Task: estimate the LDA result for In$_{3}$AgNi (P3m1, no. 156) ((10$\bar{1}$0) plane strained biaxially by +1%).
Answer: electronic density of states near the Fermi level (within about 0.2 eV) 0.303 states/eV per atom

Q: What does PBE give for Ga3Al2PAs4 (R3m) (+2% uniaxial strain along [0001])?
A: The V/N is 23.4 Å3/atom.

Task: estimate the rSCAN result for 4H-Si (P63/mmc) (+2% biaxial strain in the (11-20) plane).
Answer: hole conductivity effective mass (directional harmonic mean) 0.254 m0
As measured, unstrained Si (Fd-3m) has a hole mass of 0.56 m_e (averaged value).

Task: estimate the PBE+D3(BJ) result for Al$_{6}$P$_{2}$As$_{3}$Sb (Cm, no. 8) (+1.6% [001] uniaxial strain, lateral dimensions fixed).
Answer: hole conductivity effective mass (directional harmonic mean) 0.280 m0

Task: estimate the LAK result for Ti$_{2}$ZrHfO$_{8}$ (C2/m, no. 12) (+1% equibiaxial strain in (100), other strain components zero).
Answer: CBM effective mass 1.05 m0

Task: estimate the EAM (force field) result for AgAl (R-3m) (-2% uniaxial strain along [1-100]).
Answer: total energy per atom referenced to zero strain 2.244 meV/atom and uniaxial stress (tension positive) -2.202 GPa

Q: What does PBEsol give for Pb$_{2}$GeSTe$_{2}$ (P3m1, no. 156)?
A: The density is 7.589 g/cc, the mean nearest-neighbour (NN) spacing is 2.958 Å, the length of lattice vector a is 4.283 Å, the c is 10.67 Å and the mean first-shell distance ⟨R⟩ for the Pb site is 3.091 Å.

Task: estimate the r2SCAN result for GeHfO2S (P4/mmm) (remark: doubtful).
Answer: hole conductivity effective mass (directional harmonic mean) 1.796 m0